Simulation summary

When an O atom (bonded to 3 In and 1 Zn at 2.07 to 2.46 Å) in amorphous indium-zinc oxide (5:1 In:Zn) (undefected host, quenched structure no. 3) is calculated with DFT-r2SCAN (remark: such values missed their lab check; a learned potential made the glass; the sign means little, as η is near 1), the NQCC C_Q for ¹⁷O is -3.08 MHz and the ηQ is 0.96.
When the reaction N-H* + Sn(tBu)(NMe2)3 → N-Sn(tBu)(NMe2)2* + HNMe2 (first ligand exchange) on β-Si3N4(0001) with 6.0 NH2 and 6.0 NH per nm² (1.50 nm² cell) is calculated with HSE06-D3(BJ)//r2SCAN+rVV10 with a ωB97M-V cluster correction (remark: not checked against measurements), the binding energy of the reactant to the surface (negative if bound) is -1.01 eV, the ΔE_rxn (separated reactants → separated products) is -0.80 eV and the E(adsorbed products before desorption) − E(separated reactants) is -0.04 eV.